{"compound": "tetragonal titanium tantalum niobium sulfide Ti₂Ta₃Nb₂S₂", "space_group": "I4/mmm, tetragonal", "method": "DFT (r2SCAN)", "modulus of rigidity [GPa]": 52, "elastic modulus [GPa]": 128}
{"compound": "Th2GeAs", "space_group": "R-3m", "method": "DFT (r2SCAN)", "modulus of rigidity [GPa]": 54, "elastic modulus [GPa]": 138}
{"compound": "orthorhombic bismuth scandium telluride BiSc₅Te₄", "space_group": "Immm, orthorhombic", "method": "r²SCAN+rVV10", "modulus of rigidity [GPa]": 35, "elastic modulus [GPa]": 89}
{"compound": "tetragonal neodymium telluride NdTe₂", "space_group": "P4/nmm, tetragonal", "method": "r²SCAN+rVV10", "modulus of rigidity [GPa]": 28, "elastic modulus [GPa]": 73}
{"compound": "monoclinic lithium yttrium magnesium selenide LiYMgSe₃", "space_group": "C2/m, monoclinic", "method": "r²SCAN+rVV10", "modulus of rigidity [GPa]": 35, "elastic modulus [GPa]": 86}
{"compound": "monoclinic W-Re compound WRe", "space_group": "P2₁/m, monoclinic", "method": "DFT (r2SCAN)", "modulus of rigidity [GPa]": 160, "elastic modulus [GPa]": 416}
{"compound": "Mg3ZnO4", "space_group": "I4/mmm", "method": "DFT (r2SCAN)", "modulus of rigidity [GPa]": 118, "elastic modulus [GPa]": 289}
{"compound": "triclinic ordered Cs₀.₅Rb₀.₅Zn₄SbTe₃O₁₆", "space_group": "P-1, triclinic", "method": "DFT (r2SCAN)", "modulus of rigidity [GPa]": 37, "elastic modulus [GPa]": 99}
{"compound": "orthorhombic nickel selenide NiSe", "space_group": "Cmcm, orthorhombic", "method": "DFT (LDA)", "modulus of rigidity [GPa]": 41, "elastic modulus [GPa]": 110}
{"compound": "Sc3SiB6", "space_group": "Imma", "method": "DFT (r2SCAN)", "modulus of rigidity [GPa]": 166, "elastic modulus [GPa]": 379}
{"compound": "orthorhombic C₃N₄O₂Si₇", "space_group": "Cmc2₁, orthorhombic", "method": "DFT (r2SCAN)", "modulus of rigidity [GPa]": 117, "elastic modulus [GPa]": 279}
{"compound": "rhombohedral Ba₄Mn₅O₁₈Rb₂Te", "space_group": "R-3m, rhombohedral", "method": "r²SCAN+U", "modulus of rigidity [GPa]": 52, "elastic modulus [GPa]": 133}
{"compound": "monoclinic copper zirconium selenide Cu₂ZrSe₃", "space_group": "C2/m, monoclinic", "method": "DFT (r2SCAN)", "modulus of rigidity [GPa]": 24, "elastic modulus [GPa]": 63}
{"compound": "Ti2Cd2B3", "space_group": "P-3m1", "method": "r²SCAN+rVV10", "modulus of rigidity [GPa]": 94, "elastic modulus [GPa]": 232}
{"compound": "HfCuGa", "space_group": "F-43m", "method": "DFT (r2SCAN)", "modulus of rigidity [GPa]": 74, "elastic modulus [GPa]": 187}
{"compound": "monoclinic As₄Mg₁₁Se₅", "space_group": "C2/m, monoclinic", "method": "DFT (r2SCAN)", "modulus of rigidity [GPa]": 24, "elastic modulus [GPa]": 62}
{"compound": "monoclinic BLi₃N₂", "method": "DFT (r2SCAN)", "modulus of rigidity [GPa]": 37, "elastic modulus [GPa]": 94}
{"compound": "orthorhombic Al₃As₃MgTe", "space_group": "Pmc2₁, orthorhombic", "method": "DFT (r2SCAN)", "modulus of rigidity [GPa]": 31, "elastic modulus [GPa]": 80}
{"compound": "Co2Sc3AlO8", "space_group": "P4332", "method": "r²SCAN+U", "modulus of rigidity [GPa]": 79, "elastic modulus [GPa]": 206}
{"compound": "orthorhombic CoMnO₄Si", "space_group": "Pnma, orthorhombic", "method": "r²SCAN+U", "modulus of rigidity [GPa]": 55, "elastic modulus [GPa]": 147}
{"compound": "tetragonal barium neodymium telluride BaNd₅Te₈", "space_group": "I-4, tetragonal", "method": "r²SCAN+rVV10", "modulus of rigidity [GPa]": 23, "elastic modulus [GPa]": 61}
{"compound": "monoclinic CsHf₄NO₇", "space_group": "C2/c, monoclinic", "method": "DFT-PBEsol", "modulus of rigidity [GPa]": 23, "elastic modulus [GPa]": 61}
{"compound": "hexagonal Mg₃₂S₆Se₂₅Te", "space_group": "P-6m2, hexagonal", "method": "DFT (r2SCAN)", "modulus of rigidity [GPa]": 38, "elastic modulus [GPa]": 96}
{"compound": "RbPt2In3", "space_group": "P4/nmm", "method": "r²SCAN+rVV10", "modulus of rigidity [GPa]": 18, "elastic modulus [GPa]": 47}
{"compound": "monoclinic HO₅TiV", "space_group": "P2₁/c, monoclinic", "method": "r²SCAN+U", "modulus of rigidity [GPa]": 41, "elastic modulus [GPa]": 99}
{"compound": "orthorhombic calcium zinc hafnium oxide Ca₂ZnHfO₅", "space_group": "Pnma, orthorhombic", "method": "DFT (r2SCAN)", "modulus of rigidity [GPa]": 59, "elastic modulus [GPa]": 154}
{"compound": "cubic lithium aluminum oxide LiAlO₂", "space_group": "Fd-3m, cubic", "method": "DFT (r2SCAN)", "modulus of rigidity [GPa]": 132, "elastic modulus [GPa]": 314}
{"compound": "hexagonal ruthenium iridium boride Ru₃IrB₄", "space_group": "P-6m2, hexagonal", "method": "DFT (r2SCAN)", "modulus of rigidity [GPa]": 173, "elastic modulus [GPa]": 442}
{"compound": "BaB6O10", "space_group": "P213", "method": "DFT (r2SCAN)", "modulus of rigidity [GPa]": 40, "elastic modulus [GPa]": 95}
{"compound": "Na2Ni2Mo3O12", "space_group": "P212121", "method": "r²SCAN+U", "modulus of rigidity [GPa]": 36, "elastic modulus [GPa]": 90}
{"compound": "CaMg4O5", "space_group": "R-3m", "method": "DFT (r2SCAN)", "modulus of rigidity [GPa]": 113, "elastic modulus [GPa]": 271}
{"compound": "monoclinic SbO₂(OH)·H₂O", "space_group": "P2₁, monoclinic", "method": "r²SCAN+rVV10", "modulus of rigidity [GPa]": 49, "elastic modulus [GPa]": 121}